## cubic Y2O3 (space group Ia-3), Fe on Y's site, charge -2, spin 3/2, on the Y site with 6 O at a mean 2.28 Å, about C1 symmetry, nucleus: O with 4 Y at 2.22 to 2.29 Å, 3.72 Å from the atom with the most spin
HSE06 hybrid DFT results
remark: the sign means little, as η is near 1
quadrupole coupling eQVzz/h of ¹⁷O: 0.86 MHz
field-gradient asymmetry η: 0.95

## α-Al2O3 (space group R-3c), Ga on Al's site next to interstitial Cu, charge 0, spin 1/2, about C3 symmetry, nucleus: O with 3 Al at 1.80 to 1.90 Å and 1 Cu at 2.16 Å, 2.31 Å from the atom with the most spin, mean of 3 alike
r2SCAN on HSE06 geometries results
remark: this charge is never the stable one
quadrupole coupling eQVzz/h of ¹⁷O: -1.95 MHz
net spin on the atom (in its Voronoi cell): 0.112 electrons

## m-hafnium dioxide, rhodium at the hafnium position, charge -2, spin 1/2, about C1 symmetry, nucleus: O with 3 Hf at 2.10 to 2.21 Å and 1 Rh at 2.18 Å, 2.18 Å from the atom with the most spin
r2SCAN on HSE06 geometries results
quadrupole coupling eQVzz/h of ¹⁷O: -2.40 MHz
net spin on the atom (in its Voronoi cell): 0.011 electrons

## monoclinic zirconium oxide, manganese at the zirconium position, charge -1, spin 2, about C1 symmetry, nucleus: O with 3 Zr at 2.09 to 2.19 Å and 1 Mn at 2.28 Å, 2.28 Å from the atom with the most spin
r2SCAN on HSE06 geometries results
quadrupole coupling eQVzz/h of ¹⁷O: -1.06 MHz
net spin on the atom (in its Voronoi cell): 0.050 electrons

## HZO (HfZrO4) (space group Pc), complex formed by silicon at the hafnium position and the oxygen vacancy, polar orthorhombic phase, Hf and Zr in alternate (001) planes, charge -1, spin 1/2, on the O site with 2 Hf and 1 Zr at a mean 2.11 Å, about C1 symmetry, nucleus: O with 1 Si at 1.73 Å, 1 Hf at 2.09 Å and 1 Zr at 2.28 Å, 1.73 Å from the atom with the most spin
HSE06 hybrid DFT results
remark: the sign means little, as η is near 1
quadrupole coupling eQVzz/h of ¹⁷O: -2.90 MHz
field-gradient asymmetry η: 0.93